DFT results

monoclinic HfO2, (W_Hf–O_i) defect complex | HSE06 (remark: the host may rearrange around W_Hf–O_i(-4); some electrons of W_Hf(-3) may be the host's own) | binding energy (positive if they attract) (Fermi level at the conduction band's bottom): -0.25 eV